Calculated properties

Calculations on RhCoCu2Al6 [P3m1] with PET-OMat-S (machine-learned potential) yield an elastic constant C44 of 63.94 GPa, a Poisson's ratio (Hill average) of 0.269, a longitudinal speed of sound in a polycrystal of 6.332 km/s, a transverse speed of sound in a polycrystal of 3.559 km/s and an elastic Debye temperature of 480.6 K. Calculations on NiAgCu$_2$ [I4/mmm, #139] with EAM (force field) yield an elastic constant C44 of 44.69 GPa, a Poisson's ratio (Hill average) of 0.414, a longitudinal speed of sound in a polycrystal of 3.924 km/s, a transverse speed of sound in a polycrystal of 1.502 km/s and an elastic Debye temperature of 213.9 K. With PET-OMat-S (machine-learned potential), we obtain for TiCoGe$_2$ [P4/nmm, #129] an elastic constant C44 of 79.83 GPa, a Poisson's ratio (Hill average) of 0.247, a longitudinal speed of sound in a polycrystal of 5.530 km/s, a transverse speed of sound in a polycrystal of 3.204 km/s and an elastic Debye temperature of 432.5 K. With SevenNet-0 (machine-learned potential), we obtain for NaTi2TaO6 [R-3] an elastic constant C44 of 35.55 GPa, a highest zone-centre vibration of the computed cell of 537.7 cm⁻¹, a Poisson's ratio (Hill average) of 0.288, a longitudinal speed of sound in a polycrystal of 5.299 km/s, a transverse speed of sound in a polycrystal of 2.892 km/s and an elastic Debye temperature of 415.2 K. Calculations on Pt2NiAl4 [R-3m] with SevenNet-0 (machine-learned potential) yield an elastic constant C44 of 14.56 GPa, a Poisson's ratio (Hill average) of 0.426, a longitudinal speed of sound in a polycrystal of 4.262 km/s, a transverse speed of sound in a polycrystal of 1.531 km/s and an elastic Debye temperature of 209.7 K. With MACE-MPA-0 (machine-learned potential), we obtain for MnFe$_5$Ni$_4$ [P4/mmm, #123] an elastic constant C44 of 112.2 GPa and a Poisson's ratio (Hill average) of 0.303. Calculations on Ba2CaAu [R3m] with PET-MAD-S 1.6 (machine-learned potential) yield an elastic constant C44 of 4.94 GPa, a Poisson's ratio (Hill average) of 0.332, a longitudinal speed of sound in a polycrystal of 2.093 km/s, a transverse speed of sound in a polycrystal of 1.050 km/s and an elastic Debye temperature of 96.92 K. Calculations on CoNiCu$_3$ [R3m, #160] with MACE-MPA-0 (machine-learned potential) yield an elastic constant C44 of 56.38 GPa, a Poisson's ratio (Hill average) of 0.307, a longitudinal speed of sound in a polycrystal of 5.283 km/s, a transverse speed of sound in a polycrystal of 2.788 km/s and an elastic Debye temperature of 411.6 K. With r2SCAN, we obtain for Zn2PCl [I-42d] an elastic constant C44 of 21.81 GPa, a highest zone-centre vibration of the computed cell of 421.8 cm⁻¹ and a Poisson's ratio (Hill average) of 0.342. Calculations on La$_4$AuAg$_2$Ga [R$\bar{3}$m, #166] with PET-OMAD-S (machine-learned potential) yield an elastic constant C44 of 7.57 GPa, a Poisson's ratio (Hill average) of 0.439, a longitudinal speed of sound in a polycrystal of 2.901 km/s, a transverse speed of sound in a polycrystal of 0.954 km/s and an elastic Debye temperature of 108.9 K. With PET-OMat-S (machine-learned potential), we obtain for LaIrAs$_2$ [R$\bar{3}$m, #166] an elastic constant C44 of 63.06 GPa, a Poisson's ratio (Hill average) of 0.310, a longitudinal speed of sound in a polycrystal of 4.348 km/s, a transverse speed of sound in a polycrystal of 2.280 km/s and an elastic Debye temperature of 275.9 K. Calculations on Au6CuIn2 [P42/mnm] with PET-OMat-S (machine-learned potential) yield an elastic constant C44 of 26.99 GPa, a Poisson's ratio (Hill average) of 0.425, a longitudinal speed of sound in a polycrystal of 2.948 km/s, a transverse speed of sound in a polycrystal of 1.065 km/s and an elastic Debye temperature of 137.0 K. With MACE-MPA-0 (machine-learned potential), we obtain for MnIr3Al2 [P-3m1] an elastic constant C44 of 86.30 GPa, a Poisson's ratio (Hill average) of 0.330, a longitudinal speed of sound in a polycrystal of 5.298 km/s, a transverse speed of sound in a polycrystal of 2.666 km/s and an elastic Debye temperature of 370.8 K. With PBEsol, we obtain for NaCrSe$_2$ [R3m, #160] an elastic constant C44 of 16.87 GPa, a largest spin moment on one atom of 2.942 μB, a Poisson's ratio (Hill average) of 0.290, a longitudinal speed of sound in a polycrystal of 4.284 km/s, a transverse speed of sound in a polycrystal of 2.329 km/s and an elastic Debye temperature of 283.2 K. As measured, NaCrSe2 (R-3m) has an ordered moment of 2.36 μB (for Cr, powder neutron diffraction). Calculations on CaPd$_4$Ga$_2$Al [R$\bar{3}$m, #166] with PET-MAD-S 1.6 (machine-learned potential) yield an elastic constant C44 of 32.26 GPa, a Poisson's ratio (Hill average) of 0.322, a longitudinal speed of sound in a polycrystal of 4.136 km/s, a transverse speed of sound in a polycrystal of 2.120 km/s and an elastic Debye temperature of 275.3 K. Calculations on TiRu$_3$Al$_2$ [P$\bar{3}$m1, #164] with PET-OMat-S (machine-learned potential) yield an elastic constant C44 of 88.44 GPa, a Poisson's ratio (Hill average) of 0.301, a longitudinal speed of sound in a polycrystal of 6.310 km/s, a transverse speed of sound in a polycrystal of 3.368 km/s and an elastic Debye temperature of 465.4 K.